Computed values

orthorhombic BaAgGe [Imm2] / r2SCAN / DOS(E_F) 0.17 per eV per atom
orthorhombic TiZn₄ [Imma] / r2SCAN / DOS(E_F) 0.53 per eV per atom
cubic MgNbIrCu [F4̄3m] / r2SCAN / DOS(E_F) 1.26 per eV per atom
Ti2FeAu [P4/mmm] / r2SCAN / DOS(E_F) 0.71 per eV per atom